Simulation summary

At the DFT-HSE06 level, BeSiN2 [P-4m2] shows a calculated lowest direct bandgap of 4.92 eV.

At the revTPSS level, YInRh<sub>2</sub>O<sub>6</sub> [#26] shows a formation energy of -1.66 eV/atom.

At the DFT-r2SCAN level, LiZn14Pd4AlO20 [P-42m] shows a net spin moment of 0.00 μB per atom.

According to Boltzmann equation in PET-OMat, on a structure that the potential relaxed and DFT didn't, Na2CuO2 [Immm] (temperature: 300) (remark: without scattering by spins) has an average κ<sub>L</sub> at room temperature (MLIP, BTE) of 10.07 W/m·K, a maximum directional lattice thermal conductivity κ<sub>lat</sub> at room temperature (BTE with MLIP force constants) of 17.30 W/m·K, a phonon thermal conductivity κ<sub>ph</sub> in the direction where it is lowest, from the Boltzmann equation with an ML potential at room temperature of 6.21 W/m·K, a lattice thermal conductivity anisotropy ratio κ<sub>max</sub>/κ<sub>min</sub> at room temperature (BTE, machine-learned potential) of 2.79, an average lattice thermal conductivity without isotope scattering at room temperature from the Boltzmann transport equation with a machine-learned interatomic potential of 10.11 W/m·K and a phonon thermal conductivity along a at room temperature from the BTE with MLIP force constants of 6.69 W/m·K.

According to TASK, SrZrN<sub>2</sub> [#166] has a calculated direct–fundamental bandgap difference (TASK) of 0.52 eV.

According to r2SCAN+rVV10, InSbSeS2 [R-3m] (remark: with a line 90% as strong at 280 cm⁻¹) has a dominant Raman peak position (shifts > 50 cm⁻¹) of 179 cm⁻¹.

At the DFT-r2SCAN level, SrLaAlGeO<sub>6</sub> [#216] shows a compression modulus of 203 GPa.

At the DFT-r2SCAN level, Mo<sub>3</sub>N<sub>4</sub> [#58] shows a rigidity modulus of 182 GPa and a tensile modulus of 446 GPa.

At the r2SCAN+rVV10 level, MoFeGe [#216] shows a crystallographic density D<sub>x</sub> of 8.64 g/cm³, an energy relative to competing phases of 81 meV/atom, a cohesive energy of the solid of 5.05 eV/atom and an electronic DOS g(E<sub>F</sub>) of 0.02 per eV per atom.

At the DFT-r2SCAN level, hexagonal Gd2O3 [P-3m1] shows a crystallographic density D<sub>x</sub> of 8.49 g/cm³. Measurements on Gd2O3 (phase not stated) find a density of 7.41 g/cm³ (theoretical (fully dense)).

At the DFT (LDA) level, MnB<sub>4</sub> [#14] shows a rigidity modulus of 259 GPa and a tensile modulus of 605 GPa.

At the G0W0@r2SCAN level, ilmenite-type ZnSnO<sub>3</sub> shows a calculated minimum direct gap minus fundamental gap from G0W0, excluding exciton binding of 0.11 eV.